Simulation summary

formula, space group, case, method, result
CuGaS2, P4/mmm, -, PBEsol, electronic density of states near the Fermi level (within about 0.2 eV) 0.370 states/eV per atom; Fermi velocity averaged over the Fermi surface 7.117 10⁵ m/s; GH 50.51 GPa; Young's modulus (Voigt–Reuss–Hill average) 131.0 GPa; C11 165.8 GPa; C12 75.09 GPa
NiAs-type TiSb, -, started as P63/mmc, LDA, electronic density of states near the Fermi level (within about 0.2 eV) 0.925 states/eV per atom; Fermi velocity averaged over the Fermi surface 2.397 10⁵ m/s